Calculated properties

Task: estimate the HSE result for orthorhombic Ga3AlPAs3 (Pmm2) (uniaxial strain ∥ [100]: -1.5%).
Answer: lattice parameter a 3.915 Å, lattice parameter b 7.954 Å, c 5.658 Å, mass per unit volume 4.636 g/cm³, average nearest-neighbor distance ⟨d_NN⟩ 2.408 Å and shortest center-to-vertex distance in the Ga coordination polyhedron 2.381 Å

Task: estimate the PET-OMAD-S (machine-learned potential) result for MgZn2S2Se (I4mm).
Answer: Hill-averaged shear modulus G_H 29.14 GPa, Hill Young's modulus E_H 75.77 GPa, C11 159.3 GPa, C12 46.39 GPa, C13 42.76 GPa and C33 58.47 GPa